Formula & Space group & Method & Remark & Result & experimental value \\
\hline
rutile SnO2 & P42/mnm & r2SCAN+rVV10 & without LO-TO splitting & highest zone-center phonon frequency 772 cm⁻¹ & highest zone-centre phonon 776 cm⁻¹ (rutile, B2g Raman) \\
LiAl2SbSe2 & I-4m2 & r2SCAN+rVV10 & - & density-of-states mass of the holes 4.017 mₑ; holes' distance to the next band at their edge 0.85 eV; mean mass of the heavier carrier 0.52 mₑ & - \\